Computed values

WRh2Al [P4/mmm]; r2SCAN; lowest zone-center optical phonon frequency (negative if imaginary): 140.1 1/cm
F8MgY2 [No. 12], +3% uniaxial strain along [010], other dimensions held; r²SCAN+D3(BJ)-ATM; lowest zone-center optical phonon frequency (negative if imaginary): 114.5 1/cm; mean high-frequency relative permittivity: 2.243; static refractive index n(0) averaged over directions: 1.498
GaN4PZn2 [No. 82]; PET-OMAD-S (machine-learned potential); lowest zone-center optical phonon frequency (negative if imaginary): 161.4 1/cm
SrMn2Bi2 [I4/mmm], at 0.5 GPa; SevenNet-0 (machine-learned potential) (remark: doubtful: it relaxed to a cell whose proportions differ from the given one's by over 8%); lowest zone-center optical phonon frequency (negative if imaginary): 32.41 1/cm
CdSb2Sr2 [No. 36], +1% uniaxial strain along [001]; PET-MAD-S 1.6 (machine-learned potential); lowest zone-center optical phonon frequency (negative if imaginary): 50.29 1/cm
CoO3V [No. 148]; PBEsol (remark: doubtful); lowest zone-center optical phonon frequency (negative if imaginary): 169.0 1/cm
Mo6CoCu [Pm-3]; MACE-MPA-0 (machine-learned potential); lowest zone-center optical phonon frequency (negative if imaginary): 101.2 1/cm
HfNiBi [F-43m], -3% biaxial strain in the (110) plane; PBEsol; lowest zone-center optical phonon frequency (negative if imaginary): 130.8 1/cm
GaMn5 [No. 65]; PET-OMat-S (machine-learned potential); lowest zone-center optical phonon frequency (negative if imaginary): 155.7 1/cm
GeHf2N [No. 194], +1.2% biaxial strain in the (0001) plane; SevenNet-l3i5 (machine-learned potential); lowest zone-center optical phonon frequency (negative if imaginary): 50.63 1/cm
Ga3In2P3Sb2 [No. 160]; r2SCAN; lowest zone-center optical phonon frequency (negative if imaginary): 30.20 1/cm
AlCW2 [No. 194], -0.75% biaxial strain in the (10-10) plane; r2SCAN; lowest zone-center optical phonon frequency (negative if imaginary): 57.40 1/cm
AuCsTe2Zn [No. 67]; r2SCAN; lowest zone-center optical phonon frequency (negative if imaginary): 27.21 1/cm
CMoSe2Ta [No. 156]; r²SCAN+D3(BJ); lowest zone-center optical phonon frequency (negative if imaginary): 109.1 1/cm
3R-CCl2Lu2, at 3 GPa; rVV10; lowest zone-center optical phonon frequency (negative if imaginary): 92.59 1/cm
CdS4Zn3 [No. 160], at 1.5 GPa; PBEsol; lowest zone-center optical phonon frequency (negative if imaginary): 39.38 1/cm; mean high-frequency relative permittivity: 6.163; static refractive index n(0) averaged over directions: 2.482; n_e − n_o: 0.046
Pd5IrAg2 [P2/m]; PET-OMat-S (machine-learned potential); lowest zone-center optical phonon frequency (negative if imaginary): 61.71 1/cm
Ga4SeTe3 [No. 6], +3% shear strain between [100] and [010]; HSE06+D3(BJ); lowest zone-center optical phonon frequency (negative if imaginary): 49.80 1/cm
CsNaCdO2 [C2/m]; HSE06; lowest zone-center optical phonon frequency (negative if imaginary): 27.05 1/cm
NaTl4Br3I2 [C2/m]; r2SCAN; lowest zone-center optical phonon frequency (negative if imaginary): 19.91 1/cm; mean high-frequency relative permittivity: 4.404; static refractive index n(0) averaged over directions: 2.099
BiF4Fr2H2Rb [No. 139]; r²SCAN+D3(BJ); lowest zone-center optical phonon frequency (negative if imaginary): -120.9 1/cm; mean high-frequency relative permittivity: 2.898; static refractive index n(0) averaged over directions: 1.702; n_e − n_o: 0.216
alpha-Co [No. 194], +2% uniaxial strain along [1-100]; HSE06 (remark: doubtful: it relaxed to a cell whose proportions differ from the given one's by over 8%); lowest zone-center optical phonon frequency (negative if imaginary): 60.10 1/cm
MgCd3Sn2O8 [R-3m]; r2SCAN; lowest zone-center optical phonon frequency (negative if imaginary): 71.71 1/cm; average κ_L at 300 K: 9.339 W/(m K); lattice thermal conductivity κ_⊥ (normal to c) at 300 K: 8.499 W/(m K); lattice thermal conductivity parallel to c (300 K): 11.02 W/(m K); direction-averaged lattice contribution to the thermal conductivity at 300 K with every element isotopically pure: 9.524 W/(m K)
AgAuS [No. 11], +2% biaxial strain in the (100) plane; rVV10; lowest zone-center optical phonon frequency (negative if imaginary): 13.55 1/cm